Task: estimate the HSE06 result for the (Sc_Al–Ti_Al) defect complex in wurtzite aluminium nitride (P6_3mc) (charge -1, spin 1, about Cs symmetry, nucleus: Al with 4 N at 1.84 to 1.90 Å, 3.16 Å from the atom with the most spin, mean of 2 alike) (remark: the isotropic part lacks core polarization).
Answer: isotropic hyperfine parameter a for ²⁷Al 5.00 MHz and ²⁷Al anisotropic hyperfine constant b (A∥ = a + 2b) 0.57 MHz

Q: What does HSE06 give for a substitutional Bi impurity at the Al site in alpha-aluminium oxide (R-3c) (charge -1, spin 1/2, about C3 symmetry, nucleus: Al with 6 O at 1.91 to 1.93 Å, 3.12 Å from the atom with the most spin) (remark: the isotropic part lacks core polarization)?
A: The isotropic hyperfine parameter a for ²⁷Al is -5.21 MHz and the ²⁷Al anisotropic hyperfine constant b (A∥ = a + 2b) is 0.48 MHz.